Simulation summary

According to DFT (r2SCAN), La2CuGaAl6 (P4mm) has a shear modulus of elasticity of 54 GPa and a Young's modulus of elasticity of 131 GPa.
According to r²SCAN+U+rVV10, Hg2MnF6 (P-1, triclinic) has an atomic volume of 14.9 Å3/atom.
At the r²SCAN+U level, Mg4V3O7 (C2/m) shows a shear modulus of elasticity of 122 GPa and a Young's modulus of elasticity of 296 GPa.
At the DFT (r2SCAN) level, a (110) slab of Ta2IrSi (P42/n, tetragonal) shows a specific surface energy of 2.29 J/m2.
At the hybrid DFT (HSE06) level, pyrochlore Gd2Ru2O7 shows a calculated energy band gap of 1.56 eV.
At the r²SCAN+U level, V2B2O5 (P21/c, monoclinic) shows a formation energy from the elements of -2.45 eV/atom.
According to DFT (r2SCAN), BaY2O4 (Fd-3m, cubic) has an atomic volume of 17.6 Å3/atom.
At the DFT (r2SCAN) level, SnGe7P16 (P2/m) shows a formation energy from the elements of 0.00 eV/atom.
At the DFT (r2SCAN) level, ThC (P63/mmc, hexagonal) shows a mass density of 10.86 g/cm^3, a decomposition energy ΔEd (compound minus competing phases) of 74 meV per atom, an E_coh per atom of 7.11 eV/atom and a DOS at the Fermi level of 0.47 per eV per atom. In the lab, ThC (Fm-3m) shows a cohesive energy of 7.436 eV per atom (heats of formation). In the lab, ThC (NaCl type, Fm-3m) shows a density of 10.67 g/cm³ (X-ray density).
According to hybrid DFT (HSE06), Ba3PbTe4 (Pm-3m, cubic) has a calculated energy band gap of 1.81 eV.
At the DFT (r2SCAN) level, a (111) slab of TlAgS2 (I-4m2, tetragonal) shows a specific surface energy of 0.23 J/m2.
According to DFT (r2SCAN), B3AsO6 (R3, rhombohedral) has a calculated Eg^dir of 6.06 eV.
At the r²SCAN+U level, Mo2O5 (P-1, triclinic) shows an energy by which the lowest altermagnetic ordering is favored over its best non-AM competitor of -196.9 meV per magnetic atom.
At the DFT (r2SCAN) level, Cu2GaS3 (Cc) shows an atomic volume of 18.2 Å3/atom.
According to DD-r²SCANH with spin-orbit coupling, BaCO3 (P-6c2, hexagonal) has a calculated energy band gap of 7.58 eV.
According to DFT (r2SCAN), TiMnSb (P4/nmm, tetragonal) has a formation energy from the elements of -0.40 eV/atom.